Calculated properties

When Si0.5Ge0.5(100)-(2×1), with one H on each dimer atom, after adsorbing 4.9 HF per nm² (1.23 nm² cell) is calculated with r²SCAN+rVV10 (remark: a rebuilt layer, which a real surface needn't reach; from a provisional projection; one random arrangement of the alloy), the mean ICOHP of the intact back bonds to Ge, Si before the modification (surface Si bonded to 1 H of the added atoms) is -5.45 eV and the mean ICOHP of the intact back bonds to Ge, Si after the modification (surface Si bonded to 1 H of the added atoms) is -5.56 eV.